First-principles data

Formula; Space group; Case; Method; Remark; Result
O_N in an amorphous-Ta2O5 stack between TiN(001) electrodes carrying 5.2×10¹⁴ additional O per cm²; -; in the electrode's outer plane at interface 1, at a site bonded to 5 Ti, 8.6×10¹³ per cm²; r2SCAN meta-GGA; "one site in one model; not checked against measurements"; defect formation energy, EF set by the metal electrode, μ from the total energies of the O2 and N2 molecules -2.61 eV
B-for-S substitution in a freestanding 1T-phase HfS2 monolayer; -; -; r2SCAN+rVV10+SOC; "one charge is never the lowest in HSE06 (negative U); such values missed their lab check"; "(−/2−) charge transition level above the VBM 1.76 eV; (−/2−) charge transition level below the CBM -0.19 eV; ε(-1/-2) − E_vac -4.88 eV"
gaseous i-C3F7; -; name: heptafluoroisopropyl radical; ωB97X-D3(BJ); -; "lowest F Hirshfeld atomic charge -0.07 e; highest Hirshfeld charge on any F atom -0.02 e; lowest C Hirshfeld atomic charge 0.02 e; highest Hirshfeld charge on any C atom 0.20 e; lowest Hirshfeld spin population on a single F atom 0.01; max. Hirshfeld spin on any one F atom 0.14"
a-InGaZnO4 at a low density of 5.24 g/cm³; -; O atom (bonded to 1 In, 1 Ga and 1 Zn at 1.80 to 2.06 Å), defect-free, quenched sample 4; r2SCAN with semicore states; "such values missed their lab check; a learned potential made the glass"; C_Q(¹⁷O) 5.03 MHz
HfCp2Me2 adsorbed on Mo(110), with half a layer of O in threefold hollows (2×1); -; coverage 0.89 per nm², reacted: split into HfC11H13 (on O) and CH3 (on Mo), 1 Hf-C bond opened; vdW-DF2; "not checked against measurements; other products may be lower"; reactive adsorption energy relative to the gas-phase molecule (negative = exothermic) -1.41 eV
free-standing (011) slab of polar orthorhombic (Pca21) HfO2 with 8 cation layers; -; polar axis c, with 1 × (OH⁻ added on the positive face and H⁺ added on the negative face) per 37 Å² cell; HSE06 on r2SCAN+rVV10 geometries; "not checked against measurements; sensitive to the arrangement of H; the k-mesh can miss a band edge"; "ionisation energy EI on the P+ side 7.73 eV; IP (P⁻ surface) 6.23 eV; electron affinity (positive polarization face) 2.80 eV; electron affinity of the negative polar surface 1.31 eV; computed bandgap (counting any surface states) 4.92 eV"
HZO; P-1; copper-for-zirconium substitution (Cu_Zr), an ordered alloy; HSE06 hybrid DFT; "less sure for a partly filled d or f shell; a charge may not be stable; the carriers may be the host's own; the host's gap may be too narrow; this method missed its lab check"; "(3+/2+) charge transition level above the VBM 0.62 eV; (3+/2+) charge transition level below the CBM 4.83 eV"
gas-phase reaction SnMe3(NCO) → SnMe3 + NCO; -; -; PBE0-D3(BJ); -; "r(Sn-N), leaving ligand, reactant geometry 2.049 Å; Wiberg-Mayer bond order to the leaving group (total) 0.68; relaxed force constant of the cleaved bond, before cleavage 228 N/m; Σq_Bader over the atoms of the leaving ligand, reactant state -0.71 e; vertical electronic dissociation energy (unrelaxed fragments) 424 kJ mol⁻¹"
the aqueous equilibrium [Cu(H2O)4]⁺ + C2H3N4⁻ ⇌ [Cu(C2H4N4)(OH)] + 3 H2O; -; ligand, in any protonation state: 3-amino-1,2,4-triazole; r2SCAN-D4/SMD//B3LYP-D4 with 12 explicit outer waters; "the same calculation in ωB97M-V/SMD missed its lab check; the method's mean absolute error on like measurements is 1.9 log units"; lg K for complex formation at 25 °C 11.8
gas-phase reaction Hf(N(CH3)2)3Cp + Si(OH)(NH2)3 → Hf(OSi(NH2)3)(N(CH3)2)2Cp + HN(CH3)2; -; "second reactant: a molecular model of a silanol on nitride; surface modeled: silicon nitride"; ωB97M-V//ωB97X-D3(BJ); not checked against measurements; "molar reaction enthalpy ΔrH at T = 298 K -94.0 kJ mol⁻¹; Gibbs free energy of reaction at 100 °C and 1 bar -85.2 kJ mol⁻¹; Gibbs free energy of reaction at 200 °C and 1 bar -82.2 kJ mol⁻¹; Gibbs free energy of reaction at 300 °C and 1 bar -79.0 kJ mol⁻¹; Gibbs free energy of reaction at 400 °C and 1 bar -75.6 kJ mol⁻¹"
a-In–Ga–Zn–O with cation ratio In:Ga:Zn = 3:1:1; -; "H atom (of a hydroxyl; nearest O at 0.977 and 2.07 Å; its O has Zn at 2.11 Å (which has 4 O), In at 2.26 Å (6 O), In at 2.28 Å (5 O)) at interstitial H (charge +1; as a hydroxyl; nearest metals In at 2.6 Å, In at 2.7 Å, Zn at 2.9 Å, In at 2.9 Å and In at 3.1 Å)"; r2SCAN meta-GGA; "such values missed their lab check, which had only other elements; a learned potential made the glass"; "electric quadrupole coupling constant C_Q of the ²H nucleus 0.261 MHz; η (EFG) 0.07"
clean (111) surface of copper; -; "reaction Hf(NMe2)4 → Hf(NMe2)3* + NMe2* (Hf(NMe2)4 = tetrakis(dimethylamido)hafnium) at a full inhibitor layer of methanethiol (bound by MeSH → CH3S* + ½ H2; 6.1 per nm²), less one molecule per cell,, 1.48 nm² cell, gas at 10 Pa"; transition-state theory on rev-vdW-DF2//r2SCAN+rVV10; "not checked against measurements; the inhibitors move aside, over an unknown barrier; with estimated vibrations"; common logarithm of the forward reaction rate coefficient (per second, from the adsorbed state) at 250 °C 6.4
polar orthorhombic (Pca2_1) HfO2, Al on 6.25% of cation sites, Ti on 3.12% of cation sites, compensating O vacancies on 1.56% of O sites; -; stress-free, one quasi-random Hf29Al2TiO63 cell, single domain, axis 1 the long one and 3 along the polarization as counted from fluorite; DFT (PBEsol); not checked against measurements; "C44 72 GPa; C55 62 GPa; C66 102 GPa"
interstitial hydrogen in amorphous indium gallium zinc oxide (In:Ga:Zn = 1:1:2); -; mean over 5 sites with 1 Ga + 1 Zn around the site; HSE06 hybrid DFT; "a learned potential made the glass; probably too shallow; leaves out levels buried in the valence band"; occupied H single-particle level referenced to the conduction band edge, charge -1 -2.04 eV
P-doped silica glass (PSG, atomic P/Si = 1/8, Si32P4O74 supercell); -; reaction P=O + H2O → P(OH)-OH of one molecule with one P=O bond, at one 1.45 Å bond picked for a low transition state, with the attacked P bonded to 4 O, and the double bond's O to 1 P, before the molecule comes; r2SCAN+rVV10; the glass is a bond-switching model; "net atomic charge on the attacked P (Bader) 3.76 e; QTAIM charge of the double-bond oxygen atom -1.46 e"
individual Ir atom on an uncovered MgO(100) substrate; -; unreacted with the surface; r2SCAN+rVV10; this method missed its lab check; adatom binding energy Eb, free-atom reference (positive = bound) 2.08 eV
beta-silicon nitride; P6_3/m; silicon vacancy (V_Si), net spin 1 μB at charge -3 and 0 μB at charge -4; r2SCAN meta-GGA; "an unsure charge correction; this method missed its lab check"; "(3−/4−) charge transition level above the VBM 2.82 eV; (3−/4−) charge transition level below the CBM 2.17 eV"
gas-phase reaction SiCl(CH3)3 + cyclo[NHSiH2NHSiH2] → Si(CH3)3(NHSiH2NHSiH2Cl); -; "second reactant: a molecular model of a silazane ring of two Si; surface modeled: silicon nitride"; ωB97M-V//ωB97X-D3(BJ); "not checked against measurements; a structure keeps a stray imaginary mode"; singlet TS enthalpy relative to isolated reactants (T = 298 K) 85.8 kJ mol⁻¹
a-In–Ga–Zn–O with cation ratio In:Ga:Zn = 2:1:3; -; "O atom (bonded to 1 In, 1 Ga and 2 Zn; 3.33 Å from the defect) at an O vacancy holding one H (charge +1; as H on metal; the missing O was bonded to 2 In and 1 Zn; nearest metals Zn at 1.8 Å, In at 2.0 Å, In at 2.3 Å, In at 3.3 Å and Zn at 3.5 Å)"; HSE06 on r2SCAN geometries; "such values missed their lab check; a learned potential made the glass"; C_Q(¹⁷O) -1.44 MHz
amorphous In-Ga-Zn oxide (In:Ga:Zn = 10:1:1); -; "O atom (bonded to 4 In; 3.84 Å from the defect) at interstitial H (charge +1; as a hydroxyl; nearest metals In at 2.6 Å, In at 2.6 Å, Ga at 2.7 Å, In at 3.1 Å and Zn at 3.2 Å)"; LAK on r2SCAN geometries; "such values missed their lab check; a learned potential made the glass"; C_Q(¹⁷O) 1.18 MHz
gas-phase reaction Sn(NHMe)4 → SnH(NHMe)3 + HN=CH2; -; -; ωB97M(2)//PBE0-D3(BJ); not checked against measurements; ΔH(298 K) of reaction 111.8 kJ mol⁻¹
hexagonal copper(I) phosphide; -; r2SCAN structure; HSE06 + Boltzmann transport with a constant mean free path; not checked against measurements; "three-axis average of the transverse orbital MR at a field-mean free path product of 100 T nm 7.6 %; three-axis average of the transverse orbital MR at a field-mean free path product of 1000 T nm 160 %; longitudinal orbital MR ratio [ρ(B) − ρ(0)]/ρ(0) at Bℓ = 100 T nm, three-axis mean 4.3 %; longitudinal orbital MR ratio [ρ(B) − ρ(0)]/ρ(0) at Bℓ = 1000 T nm, three-axis mean 40 %"
gas-phase reaction Cu(hfac)(vtms) → Cu(vtms) + hfac; -; hfac: hexafluoroacetylacetonate, vtms: vinyltrimethylsilane, SiC5H12; a collision-limit estimate on ωB97M-V//PBE0-D3(BJ) with Lindemann falloff; not checked against measurements; common logarithm of an upper bound to k in s⁻¹ at 300 °C, N2 bath gas at 100 Pa -23.6
decomposition of surface-bound CCCC to 2 surface-bound C2 fragments on the Ru(10-15) facet; -; -; harmonic transition-state theory on rev-vdW-DF2; this method missed its lab check on barriers; "log10(k1/s⁻¹), forward step, T = 200 °C 8.1; log10(k1/s⁻¹), forward step, T = 300 °C 9.0; log10(k1/s⁻¹), forward step, T = 400 °C 9.7; log10 of the backward rate constant in site⁻¹ s⁻¹ at 300 °C and unit coverages -1.6"
wurtzite BeO; P63mc; Zn on Be's site, charge -2, no free-carrier scattering, 1e20 defects/cm³; PBEsol (partly with r2SCAN force constants) + T-matrix and Boltzmann transport; "the same calculation in r2SCAN missed its lab check on dopants that give free carriers; the defect's scattering is probably a little low"; "mean inverse phonon lifetime at 3 THz from defect-induced force-constant changes alone 12 ns⁻¹; mean inverse phonon lifetime at 4 THz from defect-induced force-constant changes alone 200 ns⁻¹; mean inverse phonon lifetime at 6 THz from defect-induced force-constant changes alone 210 ns⁻¹; mean inverse phonon lifetime at 8 THz from defect-induced force-constant changes alone 170 ns⁻¹; mean inverse phonon lifetime at 12 THz from defect-induced force-constant changes alone 200 ns⁻¹; mean inverse phonon lifetime at 16 THz from defect-induced force-constant changes alone 250 ns⁻¹"
polar o-HfO2 with 6.25% of the cations replaced by Al and 1.56% of the O sites left vacant as compensation; -; (111) film at 0% biaxial strain, one quasi-random Hf30Al2O63 cell, uniform polarization reversal with oxygen crossing the cation planes, through Pbcm; r2SCAN+rVV10; -; "volume per cation site at the transition state 32.24 Å³; computed bandgap (at the transition state) 4.03 eV"
gas-phase ion-pair formation e⁻ + ZrCl2(NEtMe) → ZrCl2⁻ + NEtMe⁺ (rearranged) + e⁻; -; -; ωB97M-V//ωB97X-D3(BJ); not checked against measurements; thermochemical threshold Eth(0 K) 7.71 eV
aqueous Si-O scission with OH⁻ as the etching species (Si(OH)2F-OSiH3 cluster for SiO2); -; 1 further explicit water, etchant at 1 mol/L, associative path; r2SCAN-D4/SMD//B3LYP-D4; "this method missed its lab check; with so few waters the separated reactants lie too high, so the etchant seems too reactive"; "Δ‡G at 25 °C (greatest increase from the reactants or any preceding local minimum) 47.8 kJ mol⁻¹; log₁₀(k_TST/s⁻¹) per bond (25 °C, [etchant] = 1 M) 4.4"
a-In–Ga–Zn–O with cation ratio In:Ga:Zn = 4:2:3; -; "In atom (with a share of the trapped electrons; neighbours O at 2.06, 2.11, 2.22 and 2.36 Å; nearest metal In at 2.72 Å; 3.79 Å from the defect) at interstitial H (charge -1; as a hydroxyl; nearest metals Zn at 2.4 Å, Ga at 2.5 Å, Zn at 3.0 Å, In at 3.2 Å and Ga at 3.3 Å)"; r2SCAN meta-GGA; "a learned potential made the glass; it may ionize in a larger cell; metals trap two of the electrons, and in HSE06 such forms are almost never as stable as charge +1; includes a lasting rearrangement of the glass"; excess s-electron population in the atomic sphere over that of the same atom in the absence of the defect 0.10
polar orthorhombic (Pca2_1) HfO2, Si on 6.25% of cation sites, uncompensated O vacancies on 1.56% of O sites; -; stress-free, one quasi-random Hf30Si2O63 cell, single domain, axis 1 the long one and 3 along the polarization as counted from fluorite; DFT-LDA; not checked against measurements; "C11 370 GPa; C22 400 GPa; C33 388 GPa; C23 147 GPa; C13 124 GPa; C12 153 GPa"
a-In–Ga–Zn–O with cation ratio In:Ga:Zn = 5:1:3; -; "Zn atom (bonded to 4 O; to 5 O without the defect; 2.74 Å from the defect) at an O vacancy holding one H (charge -1; as H on metal; the missing O was bonded to 2 In, 1 Ga and 1 Zn; nearest metals In at 1.8 Å, In at 1.9 Å, In at 2.7 Å, In at 3.3 Å and Ga at 3.6 Å)"; LAK on r2SCAN geometries; "such values missed their lab check; a learned potential made the glass; it may ionize in a larger cell; metals trap two of the electrons, and in HSE06 such forms are almost never as stable as charge +1; the sign means little, as η is near 1"; C_Q (e²qQ/h) of ⁶⁷Zn -20.3 MHz
polar orthorhombic (Pca21) Hf0.5Zr0.5O2 with Gd on 6.25% of the cation sites and F on 3.12% of the anion sites; -; stress-free, one quasi-random Hf15Zr15Gd2O62F2 cell, single domain, axis 1 the long one and 3 along the polarization as counted from fluorite; DFT (PBEsol); not checked against measurements; "C11 361 GPa; C22 373 GPa; C33 364 GPa; C23 127 GPa; C13 113 GPa; C12 145 GPa"